layered Ruddlesden-Popper perovskite Sr4Zr3O10, (001) film at +2% biaxial strain, space group P21/c by DFT-PBEsol (remark: not checked against measurements; the Ruddlesden-Popper cell can't hold tilts that may lower it) => lowest optical phonon frequency at q = 0 (34-atom cell, no non-analytic correction) 58 cm⁻¹, max. optical phonon freq. at Γ (34-atom cell, no NAC) 745 cm⁻¹